## α-quartz SiO2(0001) with 9.7 geminal silanols per nm², etch step (*O)2SiF2 + PF5(g) → (*O)SiF3 + *OPF4 (PF5 breaking the Si-O back bond), 1.44 nm² cell
r2SCAN+rVV10 results
Si-F distance at the transition state (a bond that the reaction forms): 1.79 Å
O-P distance at the transition state (a bond that the reaction forms): 1.71 Å
scissile F–P bond length in the transition structure: 1.82 angstrom
scissile Si–O bond length in the transition structure: 2.17 angstrom

## Si(111) terminated with one H per outermost Si atom, etch step (*Si)SiH2Cl + HF(g) → *SiH + SiH2ClF(g) (HF breaking the last Si-Si back bond), 1.15 nm² cell
r2SCAN+rVV10 results
r(Si-F) at the TS, bond formed: 1.94 angstrom
r(Si-H) at the TS, bond formed: 1.81 angstrom
F-H separation at the saddle point (bond broken in the reaction): 1.19 angstrom
Si–Si distance at the saddle point, bond broken by the reaction: 2.57 angstrom
lower bound on the imaginary-mode wavenumber of the transition state: 1012 cm^-1